Formula  Symmetry  System  Method  Result
CrPd3  I4/mmm, No. 139  at 5 GPa  DFT (PBEsol)  density of states N(E) averaged over approximately EF ± 0.2 eV 1.242 states/eV per atom; spin polarization ratio near the Fermi energy 55.87 %; maximum local spin moment 2.555 Bohr magnetons
CaLa2CoO6  R-3, No. 148  -  GAM  density of states N(E) averaged over approximately EF ± 0.2 eV 0.674 states/eV per atom; spin polarization ratio near the Fermi energy -100 %; maximum local spin moment 0.923 Bohr magnetons
CePdAs2  P4/nmm, No. 129  -  PBEsol+U+SOC  density of states N(E) averaged over approximately EF ± 0.2 eV 0.979 states/eV per atom
Ti2Ag3  Cmcm, No. 63  -  DFT-LDA  density of states N(E) averaged over approximately EF ± 0.2 eV 0.867 states/eV per atom; spin polarization ratio near the Fermi energy 5.48 %; maximum local spin moment 0.839 Bohr magnetons